SiGe (F-43m) with 6.25% of the Ge atoms replaced by Mn (1.5×10²¹ cm⁻³), ordered alloy, neutral dopants in a periodic supercell, undoped r2SCAN lattice parameters, without SOC by TASK on r2SCAN geometries (remark: not checked against measurements; its carriers are neither clearly free nor bound) => E_c(L) − E_CBM in the undoped host 0.541 eV
GaSb (F-43m) with 6.25% of the Ga atoms replaced by Sn (1.1×10²¹ cm⁻³), periodic dopant array, charge state q = 0, cell fixed to the undoped r2SCAN+rVV10 lattice, no SOC by r2SCAN meta-GGA (remark: not checked against measurements) => E_c(L) − E_CBM in the undoped host 0.195 eV, change in L-valley energy upon doping, measured from the conduction band edge -0.014 eV, energy separation of the Δ valley at 0.81 ΓX from the conduction band edge in the undoped material 0.559 eV, change from undoped to doped in the band-edge-referenced energy of the conduction valley 0.81 of the way from the zone centre to X -0.058 eV
SiGe (F-43m) with O replacing 1.56% of the Si atoms (3.7×10²⁰ cm⁻³), ordered alloy, neutral dopants in a periodic supercell, undoped r2SCAN lattice parameters, 3m site symmetry, without SOC by LAK on r2SCAN geometries (remark: not checked against measurements; another form is close in energy, and other methods may prefer it) => E_c(L) − E_CBM in the undoped host 0.451 eV
AlSb (F-43m) with Zn on 6.25% of the Al sites (1.1×10²¹ cm⁻³), periodic array of neutral dopants, at the undoped r2SCAN+rVV10 lattice, no spin-orbit coupling by r2SCAN meta-GGA (remark: not checked against measurements) => E_c(L) − E_CBM in the undoped host 0.229 eV, change in L-valley energy upon doping, measured from the conduction band edge -0.013 eV, conduction valley offset ΔE_Γ from the band edge (undoped host) 0.626 eV, change in Γ-valley energy upon doping, measured from the conduction band edge -0.032 eV